DFT results

Formula & Space group & Case & Theory & Remark & Result \\
\hline
the reaction Cu(CH3C(O)CHC(CH2)O)(acac)* → Cu(acac)* + CH3C(O)CHC(CH2)O* on Al-terminated θ-CuAl2(001) & - & acac: acetylacetonate & RPBE//rev-vdW-DF2 & the surface itself rearranges; a bond is so stretched that an adsorbate may be little more than its pieces & barrier height from the adsorbed reactant to the transition state 0.50 eV \\
InGaZnO4 (amorphous, quench rate = 270 K/ps) & - & H on metal at an O vacancy holding two H (charge 0) & r²SCAN & such values missed their lab check, which had only other elements; a learned potential made the glass; some sites include a lasting rearrangement of the glass & ²H nuclear quadrupole coupling constant C_Q (mean absolute value, 16 sites) 0.069 MHz; ²H C_Q magnitude (min. of 16 sites) 0.037 MHz; upper end of the range of ²H C_Q magnitudes at 16 sites 0.102 MHz; variability (1 SD) in the magnitude of the ²H QCC (C_Q) across 16 sites 0.015 MHz; size of the quadrupole coupling C_Q of ²H (mean over the 4 sites where it's bonded to 1 Ga and 1 Zn) 0.072 MHz; size of the quadrupole coupling C_Q of ²H (mean over the 3 sites where it's bonded to 1 In and 1 Ga) 0.076 MHz \\
benzotriazole adsorbed on amorphous Si2N2O with 1.7 NH2, 3.4 OH and 3.4 NH per nm² & - & adsorbed without dissociation, 0.85/nm² & r²SCAN+rVV10 & one small patch, and a learned potential made the glass; the surface is metastable, as it has a lower form & shortest hydrogen bond donated by the adsorbate's N-H group, H···O distance 1.83 Å; maximum change in N–H bond length upon adsorption 0.019 Å; largest change in N–N bond distance upon adsorption -0.015 Å \\
4H-carborundum & P6_3mc & Sb-for-Si substitution, 4H polytype, +1 charge state at the silicon h site & HSE06 & from a small supercell, whose images affect the defect strongly & separation between the antimony atom and each of its 3 nearest carbon atoms 2.04 Å; force constant k of the Sb–C stretch (3 nearest C atoms) 15.0 eV/Å²; d(Sb–C) for the 4th nearest C atom 2.05 Å; k_stretch(Sb–C) for the 4th nearest C 14.1 eV/Å² \\
Al3Os2 & I4/mmm & N substituting for Os in an off-center position & RPBE & not checked against measurements & formation energy relative to the most stable N site in the extreme Os-rich limit, where a native defect has zero formation energy 1.31 eV; formation energy relative to the most stable N site in the extreme Al-rich limit, where a native defect has zero formation energy 0.00 eV; formation energy relative to the most stable N site, at the midpoint of the chemical potential range 0.54 eV \\
clean W(110) & - & reaction Ta(NtBu)(NMe2)3 → Ta(NtBu)(NMe2)2* + NMe2* (Ta(NtBu)(NMe2)3 = (tert-butylimido)tris(dimethylamido)tantalum) at a full inhibitor layer of butanethiol (bound by BuSH → C4H9* + S* + ½ H2; 2.7 per nm²), less one molecule per cell,, 1.48 nm² slab cell, gas phase at 10 Pa & transition-state theory on optB88-vdW//r²SCAN+rVV10 & not checked against measurements; a higher saddle may lie on the way; the inhibitors move aside, over an unknown barrier; the product can fall back, so it assumes a further step that takes 1 s; with estimated vibrations & log10 of the net rate per site in s⁻¹ at 150 °C, ignoring competing reactions -3.6; log10 of the net rate per site in s⁻¹ at 250 °C, ignoring competing reactions -6.6; log10 of the net rate per site in s⁻¹ at 350 °C, ignoring competing reactions -8.6 \\
splitting of surface-bound SiH2OC(CH3)(CHC(CH3)(O)) into surface-bound acac and SiH2 fragments on the CoSi2(111) slab terminated by silicon & - & acac: acetylacetonate & rev-vdW-DF2 & - & O-Si bond length in the transition state (breaking bond) 2.40 Å; imaginary frequency of the transition state (magnitude, rigid slab) 113 1/cm; Bader charge on the adsorbate in the transition state (net) -1.45 e; zero-point energy contribution to the forward activation barrier -0.01 eV \\
dissociative ionization of gaseous ReO2(OH) into ReO(OH) + O⁺ + 2 e⁻ by electron impact & - & - & B2GP-PLYP-D3(BJ)//ωB97X-D3(BJ) & not checked against measurements & reaction threshold energy from thermochemistry at 0 K 20.82 eV \\
dissociative attachment process e + SiH2 → H + SiH⁻ in the gas phase & - & - & B2GP-PLYP-D3(BJ)//ωB97X-D3(BJ) & not checked against measurements & reaction threshold energy from thermochemistry at 0 K 2.00 eV \\
single F-for-O substitution in an amorphous oxide with cation composition In:Ga:Zn = 1:2:1 & - & O site originally coordinated by three Ga at 1.88, 1.93 and 1.98 Å, Fermi level at the CBM, relative to ½F2 and ½O2 & DD-PBE0 & a learned potential made the glass; not checked against measurements; one site in one model; includes a lasting rearrangement of the glass & charged-state formation energy (q = -1) 0.81 eV \\
hydroxylated (-111) surface of monoclinic HfO2 with 2.3 terminal and 2.3 bridging OH groups per nm² & - & C atom (in C8H13HfO; bonded to 3 H and Hf, and to Hf of the surface) of the adsorbed product of the step O-H* + Hf(MeCp)2Me(OMe) → O-Hf(MeCp)Me(OMe)* + MeCpH, surface coverage 0.76 nm⁻² & r²SCAN ΔSCF on r²SCAN+rVV10 geometries & its lab check passed, but had no case like this; the product may have lower forms & C 1s binding energy (referenced to the vacuum level of the adsorbate-free surface, calibrated to one measured line) 288.36 eV \\
aqueous [Zn(CH2N5)2(H2O)4] & - & octahedral, singlet, ligand bound by 2 ring N; ligand, in any protonation state: 5-aminotetrazolate & B3LYP-D4/C-PCM with no outer waters & - & highest harmonic vibrational frequency 3830 1/cm \\
the reaction CHNH2* → NH2* + CH* on Al-terminated Al3Ta(110) & - & - & harmonic transition-state theory on optB88-vdW//rev-vdW-DF2 & the same calculation in rev-vdW-DF2 missed its lab check on barriers & log10 of the forward rate coefficient in s⁻¹ at 200 °C 7.8; log10 of the forward rate coefficient in s⁻¹ at 300 °C 8.9; log10 of the forward rate coefficient in s⁻¹ at 400 °C 9.6; log10 of the site-normalized backward rate constant in s⁻¹ at unit coverages, 300 °C -2.3 \\
pristine NiAl(110) & - & I atom (bonded to 2 Ni and 2 Al of the surface) of reacted TiI4 (split into I3Ti (on Ni) and I (on Al and Ni)), surface coverage 1.08 nm⁻² & r²SCAN ΔSCF on r²SCAN+rVV10 geometries & not checked against measurements; other products may be lower & core-level I 3d5/2 binding-energy shift (relative to I bonded to Ti in gaseous titanium tetraiodide, after adding the adsorbate-free surface's work function) -1.41 eV; initial-state part of the I 3d5/2 shift (relative to I bonded to Ti in gaseous titanium tetraiodide, after adding the adsorbate-free surface's work function) 0.95 eV; final-state (screening) part of the I 3d5/2 shift (relative to I bonded to Ti in gaseous titanium tetraiodide, after adding the adsorbate-free surface's work function) -2.36 eV \\
InGaZnO4 (R3m) containing 3.1×10²¹ cm⁻³ of Nb_Zn defects (25% of Zn sites) & - & periodically doped crystal, Ga and Zn segregated by layer, neutral dopants, cell held at the pristine r2SCAN size and shape, no spin-orbit interaction & TASK on r²SCAN geometries & not checked against measurements; the valence band edge is ill-defined & mean energy of the second-lowest majority-spin Nb d level in the conduction band (above the valence band edge) 5.40 eV; bottom of the second-lowest majority-spin Nb d level in the conduction band (above the valence band edge) 5.11 eV; top of the second-lowest majority-spin Nb d level in the conduction band (above the valence band edge) 5.60 eV; filling of the second-lowest majority-spin Nb d level in the conduction band 0.0 %; share on Nb of the second-lowest majority-spin Nb d level in the conduction band 63 % \\
gaseous GaH2(AsH3) & - & name: (arsine)dihydridogallium & ωB97X-D3(BJ) & - & Ga(center)–H(ligand) distance 1.581 Å; r(Ga-As) 2.573 Å; arsenic–gallium–hydrogen angle 99 deg; ∠H–Ga–H 122 deg \\